Q: What does r2SCAN+rVV10 give for monoclinic Pa2ScRb3Te6 (C2/m, #12)?
A: The principal EFG component V_zz at the Sc site is -0.35 ×10²¹ V/m², the η_Q(Sc) is 0.94, the abs(C_Q) for Sc is 1.88 MHz and the maximum scandium nuclear quadrupole resonance (NQR) frequency is 0.365 MHz.

Q: What does r2SCAN give for tetragonal Ti5Si2Sb (I4/mcm, #140)?
A: The principal EFG component V_zz at the Si site is 2.45 ×10²¹ V/m², the η_Q(Si) is 0.17, the principal EFG component V_zz at the Sb site is 7.77 ×10²¹ V/m², the η_Q(Sb) is 0.00, the abs(C_Q) for Sb is 102 MHz and the maximum antimony nuclear quadrupole resonance (NQR) frequency is 30.6 MHz.

Q: What does r2SCAN give for triclinic GaIn5Mg4 (P-1, #2)?
A: The principal EFG component V_zz at the Ga site is 3.07 ×10²¹ V/m², the η_Q(Ga) is 0.54, the abs(C_Q) for Ga is 12.7 MHz and the maximum gallium nuclear quadrupole resonance (NQR) frequency is 6.65 MHz.

Q: What does r2SCAN give for monoclinic KSm(SO4)2·H2O (P21/c, #14)?
A: The principal EFG component V_zz at the K site is -1.72 ×10²¹ V/m², the η_Q(K) is 0.53, the abs(C_Q) for K is 2.51 MHz and the maximum potassium nuclear quadrupole resonance (NQR) frequency is 1.31 MHz.

Q: What does r2SCAN give for LaFeCoB2 (I-4m2)?
A: The principal EFG component V_zz at the La site is -26.2 ×10²¹ V/m², the η_Q(La) is 0.00, the abs(C_Q) for La is 131 MHz, the maximum lanthanum nuclear quadrupole resonance (NQR) frequency is 28.0 MHz, the principal EFG component V_zz at the Fe site is 5.63 ×10²¹ V/m² and the η_Q(Fe) is 0.00.

Task: estimate the r2SCAN+rVV10 result for trigonal Sr2RaTe3 (P-3m1, #164).
Answer: principal EFG component V_zz at the Ra site -6.81 ×10²¹ V/m², η_Q(Ra) 0.00, principal EFG component V_zz at the Sr site 0.55 ×10²¹ V/m², η_Q(Sr) 0.00, abs(C_Q) for Sr 4.02 MHz and maximum strontium nuclear quadrupole resonance (NQR) frequency 0.670 MHz

Task: estimate the r2SCAN result for tetragonal InAu4Ti3 (P4/mmm, #123).
Answer: principal EFG component V_zz at the In site 12.4 ×10²¹ V/m², η_Q(In) 0.00, abs(C_Q) for In 231 MHz and maximum indium nuclear quadrupole resonance (NQR) frequency 38.4 MHz

Task: estimate the r2SCAN result for hexagonal Ga3RuCa3Ge2 (P-62m, #189).
Answer: principal EFG component V_zz at the Ge site -15.4 ×10²¹ V/m², η_Q(Ge) 0.00, abs(C_Q) for Ge 73.2 MHz and maximum germanium nuclear quadrupole resonance (NQR) frequency 12.2 MHz

Task: estimate the r2SCAN+rVV10 result for C10H10BCl3CuF4N2S2 (P-1).
Answer: principal EFG component V_zz at the Cu site -12.5 ×10²¹ V/m², η_Q(Cu) 0.14, abs(C_Q) for Cu 66.3 MHz, maximum copper nuclear quadrupole resonance (NQR) frequency 33.3 MHz, principal EFG component V_zz at the B site 0.27 ×10²¹ V/m² and η_Q(B) 0.48

Task: estimate the r2SCAN result for rhombohedral InAg2Ba4 (R-3m, #166).
Answer: principal EFG component V_zz at the Ag site -0.48 ×10²¹ V/m², η_Q(Ag) 0.00, principal EFG component V_zz at the In site 1.94 ×10²¹ V/m², η_Q(In) 0.00, abs(C_Q) for In 36.3 MHz and maximum indium nuclear quadrupole resonance (NQR) frequency 6.05 MHz

Q: What does r2SCAN+U give for tetragonal ReMnPb2O6 (I4mm, #107)?
A: The principal EFG component V_zz at the Re site is 4.54 ×10²¹ V/m², the η_Q(Re) is 0.00, the abs(C_Q) for Re is 213 MHz and the maximum rhenium nuclear quadrupole resonance (NQR) frequency is 63.9 MHz.

Task: estimate the r2SCAN result for hexagonal Sn2Pd3Sr (P6/mmm, #191).
Answer: principal EFG component V_zz at the Sr site 4.07 ×10²¹ V/m², η_Q(Sr) 0.00, abs(C_Q) for Sr 30.0 MHz, maximum strontium nuclear quadrupole resonance (NQR) frequency 5.01 MHz, principal EFG component V_zz at the Pd site -2.37 ×10²¹ V/m² and η_Q(Pd) 0.32

Q: What does r2SCAN give for triclinic MgCd2P2O8 (P-1, #2)?
A: The principal EFG component V_zz at the P site is -1.30 ×10²¹ V/m² and the η_Q(P) is 0.39.

Q: What does r2SCAN give for cubic Zr6ScN8 (Fm-3m, #225)?
A: The principal EFG component V_zz at the Sc site is 0.00 ×10²¹ V/m², the principal EFG component V_zz at the Zr site is -2.47 ×10²¹ V/m², the η_Q(Zr) is 0.57, the abs(C_Q) for Zr is 10.5 MHz and the maximum zirconium nuclear quadrupole resonance (NQR) frequency is 2.99 MHz.

Q: What does r2SCAN+rVV10 give for rhombohedral Pb2SbAt (R-3m, #166)?
A: The principal EFG component V_zz at the At site is 23.4 ×10²¹ V/m² and the η_Q(At) is 0.00.

Q: What does r2SCAN give for tetragonal Ru5Ta2TiB2 (P4/mbm, #127)?
A: The principal EFG component V_zz at the Ti site is -0.96 ×10²¹ V/m², the η_Q(Ti) is 0.00, the abs(C_Q) for Ti is 5.75 MHz, the maximum titanium nuclear quadrupole resonance (NQR) frequency is 1.23 MHz, the principal EFG component V_zz at the Ta site is 7.70 ×10²¹ V/m² and the η_Q(Ta) is 0.71.

Q: What does r2SCAN+rVV10 give for rhombohedral IrLa8Se4S3 (R-3m, #166)?
A: The principal EFG component V_zz at the S site is -1.16 ×10²¹ V/m², the η_Q(S) is 0.49, the abs(C_Q) for S is 1.94 MHz and the maximum sulfur nuclear quadrupole resonance (NQR) frequency is 1.01 MHz.

Q: What does r2SCAN give for cubic W4HfSc (F-43m, #216)?
A: The principal EFG component V_zz at the Sc site is 0.00 ×10²¹ V/m², the principal EFG component V_zz at the Hf site is 0.00 ×10²¹ V/m², the principal EFG component V_zz at the W site is -13.9 ×10²¹ V/m² and the η_Q(W) is 0.00.

Q: What does r2SCAN give for RbK2H3 (P-3m1)?
A: The principal EFG component V_zz at the Rb site is -2.25 ×10²¹ V/m², the η_Q(Rb) is 0.00, the abs(C_Q) for Rb is 7.25 MHz, the maximum rubidium nuclear quadrupole resonance (NQR) frequency is 3.63 MHz, the principal EFG component V_zz at the K site is 0.37 ×10²¹ V/m² and the η_Q(K) is 0.00.

Task: estimate the r2SCAN result for orthorhombic In5MoHf6 (Cmmm, #65).
Answer: principal EFG component V_zz at the Mo site 3.40 ×10²¹ V/m², η_Q(Mo) 0.31, abs(C_Q) for Mo 1.81 MHz and maximum molybdenum nuclear quadrupole resonance (NQR) frequency 0.532 MHz

Q: What does r2SCAN+rVV10 give for Na2TlNbBr8 (P-1)?
A: The principal EFG component V_zz at the Na site is 0.73 ×10²¹ V/m², the η_Q(Na) is 0.55, the abs(C_Q) for Na is 1.83 MHz, the maximum sodium nuclear quadrupole resonance (NQR) frequency is 0.962 MHz, the principal EFG component V_zz at the Tl site is -20.3 ×10²¹ V/m² and the η_Q(Tl) is 0.48.

Q: What does r2SCAN give for NiIr5 (Cm)?
A: The principal EFG component V_zz at the Ni site is -1.89 ×10²¹ V/m², the η_Q(Ni) is 0.68, the abs(C_Q) for Ni is 7.41 MHz and the maximum nickel nuclear quadrupole resonance (NQR) frequency is 3.98 MHz.

Q: What does r2SCAN+rVV10 give for monoclinic Ru2ReN10H30Cl10 (C2/m, #12)?
A: The principal EFG component V_zz at the Ru site is -22.3 ×10²¹ V/m², the η_Q(Ru) is 0.34, the abs(C_Q) for Ru is 249 MHz, the maximum ruthenium nuclear quadrupole resonance (NQR) frequency is 73.0 MHz, the principal EFG component V_zz at the Re site is 7.31 ×10²¹ V/m² and the η_Q(Re) is 0.93.

Task: estimate the r2SCAN result for Pt12InSn3 (P4/mmm).
Answer: principal EFG component V_zz at the In site 0.40 ×10²¹ V/m², η_Q(In) 0.00, abs(C_Q) for In 7.45 MHz and maximum indium nuclear quadrupole resonance (NQR) frequency 1.24 MHz